Calculated properties

crystal  symmetry  case  functional  basal-plane resistivity due to electron-phonon scattering at 300 K [μΩ cm]  c-axis ρ_e-ph at 300 K [μΩ cm]  EPC constant λ  300 K electron mean free path [nm]
WRuIr2  P4/mmm, no. 123  using the WRuNi2 cell parameters  r2SCAN  5.719  5.152  0.225  20.45